Calculations on one In atom on unsupported monolayer h-BN with a four-atom pore (one N and its three neighbours missing) with HSE06+rVV10 on r2SCAN+rVV10 geometries (remark: the same calculation in r2SCAN+rVV10 missed its lab check) yield an adsorption energy at the most stable site, relative to the isolated atom (positive = bound) of 6.03 eV and a relative energy of the deepest site (zero: adatom on pristine sheet) of -5.73 eV.